Computed values

W_4 on clean β-Mo$_2$N(001)
functional: DFT-PBEsol
remark: the same calculation in r2SCAN+rVV10 missed its lab check; reactions weren't searched for, so a lower one may exist
energy of a form that breaks surface bonds, relative to the lowest intact form: -0.61 eV